Computed values

With PBEsol+D3(BJ), we obtain for rock-salt CsH [Fm-3m, no. 225] a Hill shear modulus of 8.30 GPa, an E$_{VRH}$ of 20.11 GPa, a stiffness matrix element C11 of 33.62 GPa, a stiffness matrix element C12 of 0.58 GPa and a stiffness matrix element C44 of 5.04 GPa.